PBEsol on HSE06 geometries gives a Li dopant on a Mg site neighboring a Ti dopant on a Mg site in B1 MgO (Q = 0, S = 1/2, point group ~Cs) a N↑ − N↓ summed over all Li atoms of 0.00 electrons, a N↑ − N↓ summed over all Mg atoms of 0.02 electrons, a N↑ − N↓ summed over all O atoms of 0.12 electrons and a N↑ − N↓ summed over all Ti atoms of 0.85 electrons.

PBEsol on HSE06 geometries predicts that a Li dopant on a Zn site neighboring a S dopant on an O site in wurtzite ZnO (Q = 0, S = 1/2, point group ~Cs) (remark: this charge is never the stable one) has a N↑ − N↓ summed over all Li atoms of 0.01 electrons, a N↑ − N↓ summed over all O atoms of 0.53 electrons, a N↑ − N↓ summed over all S atoms of 0.30 electrons and a N↑ − N↓ summed over all Zn atoms of 0.15 electrons.